* alpha-Al2O3 (space group R-3c), In on Al's site, charge +1, spin 1/2, about C1 symmetry, nucleus: Al with 6 O at 1.82 to 1.96 Å, 1.95 Å from the atom with the most spin: DD-PBE0 on HSE06 geometries (remark: the isotropic part lacks core polarization) isotropic ²⁷Al hyperfine coupling a -11.3 MHz, axial ²⁷Al hyperfine coupling b (A∥ = a + 2b) 0.74 MHz
* wurtzite aluminum nitride (space group P6$_3$mc), N vacancy ($\mathrm{V_{N}}$), charge 0, spin 1/2, about Cs symmetry, nucleus: Al with 4 N at 1.88 to 1.89 Å, 3.05 Å from the atom with the most spin: HSE (remark: the isotropic part lacks core polarization) isotropic ²⁷Al hyperfine coupling a 20.2 MHz, axial ²⁷Al hyperfine coupling b (A∥ = a + 2b) 1.68 MHz